First-principles data

compound  case  theory  remark  result
rutile TiO₂ with 1 Ti replaced by Mg and 2 interstitial hydrogen in a supercell of 16 formula units  minimum-energy configuration among those sampled, fully optimized, P1̄ symmetry, axes as in undistorted rutile, ordered a ≤ b  PBEsol on r2SCAN+rVV10 geometries  not checked against measurements; the rutile cell can't hold a distortion that may lower it  site-averaged aa component of the Ti Born effective charge tensor 5.77 e; average Z*_bb(Ti) 5.94 e; site-averaged BEC of Ti along c 7.26 e; site-averaged aa component of the Mg Born effective charge tensor 2.49 e; average Z*_bb(Mg) 2.41 e; site-averaged BEC of Mg along c 2.51 e
amorphous In-Ga-Zn oxide (In:Ga:Zn = 1:3:2)  O atom (bonded to 2 In and 1 Ga at 1.84 to 2.19 Å), defect-free, quenched sample 4  LAK on r2SCAN geometries  such values missed their lab check; a learned potential made the glass  oxygen-17 quadrupolar coupling C_Q 4.65 MHz
gaseous SnF3I  name: trifluoroiodotin  ωB97M-V//ωB97X-D3(BJ)  -  I 5p contribution to the orbital from which the electron is removed in vertical ionisation 95 %; hole-orbital RMS radius (vertical ionisation) 1.5 Å
XeF₂/Ge(100)-(2×1)-H (one H bonded to each dimer atom)  molecular adsorbate, areal density 0.78 nm⁻²  ωB97M-V//r2SCAN+rVV10  not checked against measurements; at best metastable, as a reacted form is lower in r2SCAN+rVV10  adsorption energy E_ads (negative = exothermic) -0.32 eV